Simulation summary

According to r2SCAN ΔSCF on r2SCAN+rVV10 geometries, a Cl atom (in ClHOSb; bonded to Sb) of the adsorbed product of the step O-SbCl2* + H2O → O-SbCl(OH)* + HCl (earlier: SbCl3 binds at O-H and loses Cl as HCl) on α-cristobalite SiO2(101) with 4.9 single silanols per nm² (coverage 0.61 per nm²) (remark: its lab check passed, but had no case like this; the product may have lower forms; less sure, as electrons probably drifted into a level that the hole pulls down) has a core-level Cl 2p3/2 binding energy (from the vacuum level of the adsorbate-free surface, calibrated to one measured line) of 204.96 eV.
At the r2SCAN ΔSCF on r2SCAN+rVV10 geometries level, a Cl atom (in Cl3Si; bonded to Si; Cl-Si 2.06 Å; one of 2 alike) of the adsorbed product of the step Si2Cl6 → SiCl3* + SiCl3* (SiCl3 = trichlorosilyl) on clean InP(110) slab (surface coverage 0.68 nm⁻²) (remark: its lab check passed, but had no case like this; the product may have lower forms) shows a core-level Cl 2p3/2 binding energy (from the vacuum level of the adsorbate-free surface, calibrated to one measured line) of 204.37 eV.
According to PBEsol ΔSCF on r2SCAN+rVV10 geometries, a Cl atom (in ClHf; bonded to Hf) of the adsorbed product of the step O-H* + (O)2HfCl2* → (O)3HfCl* + HCl (earlier: HfCl4 binds at O-H and loses Cl as HCl, then the grafted group loses Cl as HCl to another O-H) on HfO$_2$(001) (monoclinic, hydroxylated, bridging OH at 7.6 nm⁻²) (surface coverage 0.95 nm⁻²) (remark: its lab check passed, but had no case like this; the product may have lower forms) has a core-level Cl 2p3/2 binding energy (from the vacuum level of the adsorbate-free surface, calibrated to one measured line) of 203.56 eV.
According to PBEsol ΔSCF on r2SCAN+rVV10 geometries, a Cl atom (in Cl5Si2; bonded to Si; one of 5 alike) of the adsorbed product of the step O-H* + Si2Cl6 → O-Si(SiCl3)Cl2* + HCl (SiCl3 = trichlorosilyl) on hydroxylated anatase TiO2(001), with 4.7 terminal OH per nm² (coverage 0.78 per nm²) (remark: its lab check passed, but had no case like this; the real surface's full reconstruction is left out; the product may have lower forms) has a core-level Cl 2p3/2 binding energy (from the vacuum level of the adsorbate-free surface, calibrated to one measured line) of 205.26 eV.
According to PBEsol ΔSCF on r2SCAN+rVV10 geometries, a Cl atom (bonded to Mo) of intact adsorbed MoO2Cl2 on clean (0001) surface of hexagonal La$_2$O$_3$ (surface coverage 0.83 nm⁻²) (remark: its lab check passed, but had no case like this; a little less sure, as it converged slowly) has a core-level Cl 2p3/2 binding energy (from the vacuum level of the adsorbate-free surface, calibrated to one measured line) of 202.99 eV.
At the r2SCAN ΔSCF on r2SCAN+rVV10 geometries level, a surface Cl atom (bonded to Al; accepting an H bond from O; 0.2 Å below the adsorbate-free surface's top heavy atom) beside the adsorbed product of the step O-H* + SiH(NMe2)3 → O-SiH(NMe2)2* + HNMe2 on chlorinated α-Al$_2$O$_3$(0001), with 5.1 terminal Cl and 5.1 bridging OH per nm² (surface coverage 0.73 nm⁻²) (remark: its lab check passed, but had no case like this; the product may have lower forms) shows a core-level Cl 2p3/2 binding energy (from the vacuum level of the adsorbate-free surface, calibrated to one measured line) of 205.25 eV.
At the r2SCAN ΔSCF on r2SCAN+rVV10 geometries level, a Cl atom (bonded to Zn of the surface) of reacted Si2Cl6 (split into Cl5Si2 (on O) and Cl (on Zn)) on hydroxylated wurtzite ZnO(0001) with a bridging OH density of 5.6 × 10¹⁴ cm⁻² (surface coverage 0.92 nm⁻²) (remark: its lab check passed, but had no case like this; the slab has an unscreened polarization field; the slab's own field lowers the top's lines by roughly 0.2 eV against the substrate's; other products may be lower) shows a core-level Cl 2p3/2 binding energy (from the vacuum level of the adsorbate-free surface, calibrated to one measured line) of 201.51 eV.
At the RPBE ΔSCF on r2SCAN+rVV10 geometries level, a Cl atom (bonded to Mo, and to Ir of the surface; Cl-Mo 2.64 Å, Cl-surface Ir 2.43 Å) of intact adsorbed MoOCl4 on Ir(111)-(2×2) with 0.25 ML of O in fcc sites (surface coverage 0.98 nm⁻²) (remark: its lab check passed, but had no case like this; at best metastable, as a reacted form is lower) shows a core-level Cl 2p3/2 binding energy (from the Fermi level, calibrated to one measured line) of 197.90 eV.